{"formula": "beta-lithium aluminide", "sg": "Fd-3m, #227", "case": "at 8 GPa", "xc": "r²SCAN", "average volume per atom [Å³/atom]": 14.0}
{"formula": "tetragonal K2MnF4 (dipotassium manganese tetrafluoride)", "sg": "I4/mmm, #139", "xc": "DFT-LDA", "average volume per atom [Å³/atom]": 15.2}
{"formula": "monoclinic Al8CoCu3", "sg": "C2, #5", "case": "+1% biaxial strain in the (001) plane", "xc": "GGA-PBEsol", "average volume per atom [Å³/atom]": 14.3}
{"formula": "hexagonal GaN (gallium mononitride)", "sg": "P-6m2, #187", "xc": "AM05", "density of electronic states g(E) within roughly 0.2 eV on either side of the Fermi level [states/eV per atom]": 0.260, "mean magnitude of the group velocity on the Fermi surface [10⁵ m/s]": 5.044, "energy difference ΔE with respect to the wurtzite phase [meV atom⁻¹]": 930.4}
{"formula": "CdF2 (cadmium difluoride)", "case": "atomically thin sheet, +1.6% uniaxial strain along a shortest lattice vector", "xc": "HSEsol", "E_vac − E_CBM [eV]": 4.56}
{"formula": "HfTaVC3", "sg": "C2/c", "xc": "revTPSS", "remark": "doubtful: it includes the strain energy of another functional's geometry", "heat of formation [eV atom⁻¹]": -0.75}
{"formula": "rhombohedral ordered Cd0.5Zn0.5Se", "sg": "R3m, #160", "xc": "PBE+D4", "average volume per atom [Å³/atom]": 25.8}
{"formula": "triclinic ordered MgSn0.25Ge0.25Si0.5N2", "sg": "P1, #1", "xc": "GGA-PBEsol", "conduction-band effective mass [m0]": 0.29}